Calculated properties

* Mo(110) with one threefold-site O atom per two top-layer Mo atoms (2×1 periodicity), surface Mo atom (bonded to H, 2 O and 10 Mo; 1.1 Å below the adsorbate-free surface's top heavy atom) beside reacted B2H6 (split into B2H5 (on Mo and O) and H (on Mo)), coverage 0.89 per nm²: RPBE ΔSCF on r2SCAN+rVV10 geometries (remark: its lab check passed, but had no case like this; other products may be lower) Mo 3d5/2 core-level binding energy relative to E_F (calibrated against one experimental peak) 228.26 eV, Mo 3d5/2 chemical shift referenced to the substrate's own Mo 3d5/2 line 0.37 eV